Simulation summary

2H-AgCoO₂ in P6₃/mmc, #194, nitrogen dopant on an oxygen site (NO) by r2SCAN with HSE06 band edges → unpaired-electron count n_unp at a net charge of 0 1, unpaired-electron count n_unp at a net charge of -1 0.00